DFT results

Compound; Symmetry; Case; Theory; Remark; Vacancy trapping energy of interstitial bromine neglecting zero-point energy (positive when trapping is favorable) [eV]; Eb(Br–vacancy) for interstitial Br (positive = bound, incl. r²SCAN ZPE) [eV]
TiAlN2; I41/amd, No. 141; V_Al–Br complex, Br next to 6 N and 3 Ti and 1 Al, one Ti atom moved from its own site to a site of Al; PBEsol on rescaled r2SCAN geometries; "not checked against measurements; the small cell strains the interstitial, raising its energy; the lone vacancy reconstructs, with one Ti atom moved from its own site to a site of Al"; 2.42; 2.42